Calculated properties

Mn2GeBr6 (C2/m) by r²SCAN+SOC → calculated band gap 2.51 eV
CrAs2 (#36), (110) slab, thickness t = 8.8 Å by DFT-HSE06 → calculated band gap 0.00 eV